Simulation summary

wurtzite gallium phosphide | PET-OMAD-S (machine-learned potential) | speed of sound (shear waves, polycrystal) 3.268 km s⁻¹ | Debye temperature from elastic wave velocities 397.6 K [expt.: GaP (F-43m): transverse speed of sound 3.75 km/s; GaP (zincblende, F-43m): Debye temperature 456 K]